| Crystal | Space group | System | Functional | Result |
|---|---|---|---|---|
| CuNi2Sn | Pmm2 | on the lattice of Ag2CuSn | vdW-DF-cx | electronic density of states near the Fermi level (within about 0.2 eV) 0.980 states/eV per atom |
| B2 caesium iodide | - | - | optB88-vdW | hole effective mass (harmonic mean over directions) 0.838 m_0 |
| strontium carbonate (SrCO3) | Pnma | - | GGA-PBE | hole effective mass (harmonic mean over directions) 2.578 m_0 |
| BaO6PbS | F-43m | - | MACE-MPA-0 (machine-learned potential) | Hill shear modulus 14.19 GPa; Young's modulus (Voigt–Reuss–Hill average) 37.07 GPa; elastic stiffness coefficient c11 80.03 GPa; elastic stiffness coefficient c12 7.73 GPa; elastic stiffness coefficient c44 6.68 GPa; Hill-averaged Poisson ratio 0.306 |
| alpha-aluminium oxide | - | at 10 GPa | GGA-PBEsol | volume change -3.721 % |
| S4Se2Sn3 | P-1 | - | r²SCAN+D3(BJ) | calculated lowest direct bandgap 1.552 eV |
| NbMoN2 | P-6 | -0.5% uniaxial strain along [11-20] | GGA-PBEsol | volume per atom 10.9 Å³ per atom |
| Ag2MgSc | Fm-3m | -2.4% biaxial strain in the (110) plane | GGA-PBE | calculated electronic band gap 0.00 eV |
| CuRu4Ta2Ti3 | P4mm | -0.8% biaxial strain in the (001) plane | MACE-MPA-0 (machine-learned potential) | E_strain 1.528 meV atom⁻¹; ⟨σ∥⟩ (tension positive) -2.063 GPa |
| ordered Si0.5Sn0.5 | P6_3mc | - | r²SCAN | calculated lowest direct bandgap 0.369 eV |
| Ge3Ni2PdTaTi2 | Amm2 | -1.5% biaxial strain in the (001) plane | GGA-PBEsol | E_strain 6.370 meV atom⁻¹; ⟨σ∥⟩ (tension positive) -4.739 GPa |
| ordered W0.25Mo0.75O2 | P-6m2 | - | TASK | electron effective mass 0.65 m_0 |